Computed values

Q: What does r2SCAN give for a Ga atom (bonded to 4 O; 3.71 Å from the defect) at interstitial H (charge -1; as H on metal; nearest metals In at 1.7 Å, Zn at 3.2 Å, Ga at 3.4 Å, Ga at 3.7 Å and Zn at 3.8 Å) in low-density amorphous structure of InGaZnO4 at 4.75 grams per cubic centimetre (remark: not checked against measurements; a learned potential made the glass; usually not the lowest form at this charge; without the cell's charged background, about 0.2 eV higher per unit of positive charge; with the core hole its sign may differ)?
A: The Ga 1s BE shift (initial state only) vs. mean Ga BE of the defect-free film is -0.35 eV and the initial-state ΔBE(Ga 1s) vs. the same atom without the defect is -0.20 eV.